Crystal, Space group, Case, Theory, Remark, Substitution energy E_sub [eV]
monoclinic ZnGePAs, No. 9, "point defect Se_P, 1 in 8", DFT (PBEsol), doubtful, 0.36
triclinic La6Ge3I5, No. 2, "point defect Cl_I (site 2 of 3), 1 in 10", rev-vdW-DF2, doubtful: it includes the strain energy of another functional's geometry, -0.67
orthorhombic Sc4SeS3, No. 65, "point defect Br_S (site 1 of 2), 1 in 12", SOGGA, doubtful: it includes the strain energy of another functional's geometry, 2.64
monoclinic Pb8S3Se3Te2, No. 6, "point defect Sn_Pb (site 1 of 8), 1 in 16", r2SCAN meta-GGA, -, 0.54
tetragonal AuMnY2C, No. 123, "point defect N_C, 1 in 6", SevenNet-l3i5 (machine-learned potential), -, -1.73
trigonal Ga3Sc9O2, No. 164, "point defect Al_Ga (site 2 of 2), 1 in 6", N12, doubtful: it includes the strain energy of another functional's geometry, 0.41
Co2AlSi2, P-3m1, "Ni substituting for Co, 1 in 18", r2SCAN meta-GGA, -, -0.26
tetragonal GaZn4Au, No. 123, "point defect Si_Ga, 1 in 4", rev-vdW-DF2, doubtful: it includes the strain energy of another functional's geometry, 0.58